Relaxed structures from a DFT study of Ga on Si's site next to Ga on Si's site in SiO2 (P3221)

They can include metastable forms, forms that only their symmetry keeps from distorting, and reference structures, such as a clean host or a free molecule. Many lattices were held, and may come from another functional. Learned potentials proposed many of the starting structures, and made any amorphous part.

A supercell with the defect (2 Ga, 96 O and 46 Si atoms, charge -1, net moment 1 μB), relaxed in HSE06:
144
Lattice="-12.2981 4.2602 0 -2.4596 -12.7805 0 7.3788 4.2602 10.8321" pbc="T T T"
Si -8.529 -6.275 0.011
Si -3.612 -6.211 0.041
Si -10.985 -1.987 0.019
Si -8.559 2.27 0.005
O -4.65 -10.313 0.639
O -4.618 -1.788 0.639
O -11.998 2.594 0.588
O -11.982 -6.072 0.653
O -7.087 -6.013 0.675
O -2.184 -5.917 0.716
O -9.539 -1.771 0.692
O -7.109 2.495 0.665
O -2.17 -11.019 1.132
O -9.531 -6.836 1.144
O -7.069 -2.549 1.12
O -2.132 -2.5 1.14
O -4.644 1.769 1.143
O -4.628 -6.749 1.177
O -12.03 -2.441 1.153
O -9.573 1.811 1.17
Si -3.622 -10.777 1.786
Si -10.977 -6.584 1.803
Si -6.076 -6.504 1.831
Si -1.161 -6.454 1.845
Si -8.503 -2.312 1.81
Si -3.584 -2.265 1.785
Si -11.045 2.05 1.771
Si -6.087 2.001 1.812
O 0.664 -3.586 2.345
O -11.517 -7.957 2.449
O -8.99 -3.723 2.41
O -4.057 -3.672 2.409
O -6.603 -7.872 2.492
O -1.678 -7.854 2.451
O -6.581 0.618 2.47
O -1.652 0.634 2.476
O -3.541 -9.633 2.922
O -3.516 -1.135 2.94
O -10.877 -5.479 2.958
O -5.976 -5.376 2.977
O -1.092 -5.367 3.029
O -8.381 -1.209 2.983
O 1.318 -1.129 2.967
O -6.008 3.13 2.964
Si -7.552 -8.507 3.633
Si -2.605 -8.508 3.594
Si -9.989 -4.275 3.568
Si -5 -4.25 3.584
Si -0.208 -4.137 3.599
Si -7.48 -0.045 3.639
Si -2.615 0.017 3.615
Si -10.001 4.231 3.616
O -10.951 -3.12 4.059
O -1.191 -2.968 4.149
O -5.884 -3.052 4.171
O -3.572 1.165 4.218
O -8.501 -7.382 4.283
O -3.545 -7.389 4.266
O -8.435 1.086 4.274
O 1.388 1.125 4.269
O -1.677 -9.158 4.74
O -9.075 -4.87 4.769
O -4.08 -4.875 4.753
O 0.726 -4.562 4.807
O -6.524 -0.627 4.799
O -1.714 -0.544 4.834
O -9.075 3.577 4.759
O -4.166 3.642 4.794
Si -3.587 -6.257 5.417
Si -8.576 -6.244 5.434
Ga 1.225 -6.178 5.364
Si -5.928 -2.005 5.406
Si -1.157 -1.95 5.401
Si -8.546 2.209 5.424
Si -3.647 2.249 5.412
Si 1.29 2.256 5.415
O -9.272 -1.57 5.865
O -4.431 -1.716 5.958
O 0.32 -1.735 6.013
O -7.109 -6.024 6.06
O -2.136 -6.046 6.069
O -7.107 2.488 6.089
O -2.199 2.481 6.075
O 2.73 2.494 6.084
O -4.627 -6.727 6.557
O -6.744 -2.631 6.614
O -2.068 -2.492 6.622
O 2.742 -2.547 6.578
O -4.649 1.727 6.561
O 0.265 1.773 6.563
O -7.118 6.03 6.595
O 0.324 -6.784 6.775
Si -6.08 -6.492 7.204
Si 1.276 -2.291 7.192
Si -3.551 -2.241 7.204
Si -6.089 1.985 7.237
Si -1.181 1.997 7.229
Si 3.718 1.962 7.243
Si -1.158 -6.528 7.274
Ga -8.348 -2.392 7.331
O 3.091 -8.143 7.748
O 0.73 -3.668 7.82
O -4.102 -3.613 7.844
O 3.211 0.535 7.807
O -1.754 -7.896 7.891
O -6.603 0.617 7.899
O -1.668 0.615 7.892
O -4.109 4.902 7.86
O -5.997 -5.366 8.354
O -1.187 -5.387 8.43
O 1.352 -1.193 8.382
O -3.536 -1.134 8.382
O -5.969 3.124 8.376
O -1.124 3.106 8.4
O 3.713 2.984 8.49
O 3.788 -5.378 8.568
Si 2.219 -8.594 8.995
Si -0.176 -4.278 9.009
Si -5.053 -4.23 8.993
Si 2.286 -0.035 9.001
Si -5.034 4.267 9.017
Si -7.522 0.009 9.09
Si -2.606 -0.004 9.05
Si -0.19 4.245 9.054
O -5.989 -3.093 9.649
O 1.37 1.136 9.622
O 1.325 -7.428 9.667
O -1.056 -3.103 9.666
O 3.9 -3.058 9.725
O -3.534 1.137 9.704
O -5.972 5.402 9.664
O -1.13 5.367 9.723
O 0.778 -4.906 10.15
O -4.129 -4.878 10.152
O -6.522 -0.573 10.231
O -1.687 -0.634 10.216
O 3.209 -0.6 10.198
O -4.084 3.648 10.164
O 0.767 3.618 10.193
O 5.642 3.636 10.18
Si 1.284 -6.29 10.8
Si -6.06 -1.991 10.828
Si 1.313 2.234 10.806
Si 6.224 2.282 10.802
